First-principles data

1. Zr3Ni6Al2 (Im-3m), ion: Ni, by: vacancy, directions: 1: r2SCAN (on a learned potential's structures, which DFT didn't relax again where its forces were small, with any size correction from that potential's own relaxations) V_Ni hopping barrier E_mig for the easiest percolating pathway 1.20 eV